Computed values

amorphous Al2O3 with 7.2 F per nm², tetrakis(ethylmethylamido)hafnium adsorbed, 2.22 nm² cell by r2SCAN+rVV10 (remark: includes a rearrangement of the surface; one patch of a glass that a learned potential made; the slab has a lower form) -> minimum interatomic distance between N of the adsorbed molecule and Al of the substrate surface 1.94 angstrom, minimum interatomic distance between Hf of the adsorbed molecule and F of the substrate surface 2.14 angstrom, maximum adsorption-induced Hf–N bond stretching in the molecule 11 %, net charge of the adsorbed molecule by Bader charge analysis 0.05 e